With r²SCAN+D3(BJ)-ATM, we obtain for AlGaAsP in I212121, No. 24 a G_VRH of 50.54 GPa, a VRH Young's modulus of 126.2 GPa, a Poisson's ratio (Voigt–Reuss–Hill average) of 0.249, a HV (empirical estimate) of 7.632 GPa, a longitudinal wave speed cL in a polycrystal of 6.193 km s⁻¹ and a vt (polycrystal) of 3.582 km s⁻¹.

Calculations on Ga6TeSe3S2 in Cm with PET-MAD-S 1.6+D3(BJ) (machine-learned potential) yield a G_VRH of 19.28 GPa, a VRH Young's modulus of 47.85 GPa and a Poisson's ratio (Voigt–Reuss–Hill average) of 0.241.

With Stillinger-Weber (force field), we obtain for Zn3HgTe2Se2 in Cm, No. 8 a G_VRH of 25.96 GPa, a VRH Young's modulus of 68.83 GPa, a largest normal-mode wavenumber at the simulation cell's Brillouin-zone center of 307.5 cm⁻¹, a ΔE_mix vs. Cm HgZn3Se4 and Cm HgZn3Te4 of 24.05 meV atom⁻¹, a Poisson's ratio (Voigt–Reuss–Hill average) of 0.326 and a longitudinal wave speed cL in a polycrystal of 3.998 km s⁻¹.

Calculations on zinc-blende SiGe in F-43m, No. 216 with PET-MAD-S 1.6 (machine-learned potential) yield a G_VRH of 46.58 GPa, a VRH Young's modulus of 116.6 GPa, a C11 of 123.4 GPa, a C12 of 55.57 GPa and a C44 of 57.60 GPa.